half-Heusler ZrPdSn
functional: r2SCAN meta-GGA
static k value: 22.3

K₃OCl in Pnma
functional: r²SCAN and r²SCAN+rVV10
static k value: 8.7

Mg₃In₂S₆ in R3
functional: r²SCAN and r²SCAN+rVV10
static k value: 8.0

CaPt₃O₆ in Cmmm
functional: r2SCAN meta-GGA
static k value: 15.1

BaGeS₃ in P2₁/c
functional: r²SCAN and r²SCAN+rVV10
static k value: 13.5

K3Y(BO3)2 in Pnnm
functional: r2SCAN meta-GGA
static k value: 8.9

SrZn2F6 in P-31m
functional: r2SCAN meta-GGA
static k value: 7.4

S4I2O15 in P1
functional: r²SCAN and r²SCAN+rVV10
static k value: 8.6

SrFeTi(PO₄)₃ in R3c
functional: r²SCAN+U and HSE06
remark: has imaginary modes
static k value: 12.9

LaAgGeTe3 in P21/m
functional: r²SCAN and r²SCAN+rVV10
static k value: 36.7

Al(OH)₂Cl·2H₂O in C2/c
functional: r²SCAN and r²SCAN+rVV10
static k value: 4.8

NbO(PO₄) in P4/n
functional: r2SCAN meta-GGA
static k value: 11.1